First-principles data

1. amorphous Ge44Se28Te28: r2SCAN with HSE06's shift (remark: a learned potential made the glass) optical constant n at 1550 nm 4.043
2. amorphous In17Se83: r2SCAN with HSE06's shift (remark: a learned potential made the glass) optical constant n at 1550 nm 2.858
3. amorphous Sb22Te65Se13: r2SCAN with HSE06's shift (remark: a learned potential made the glass) optical constant n at 1550 nm 4.769
4. amorphous Ge37Si24S39: r2SCAN with HSE06's shift (remark: a learned potential made the glass) optical constant n at 1550 nm 3.223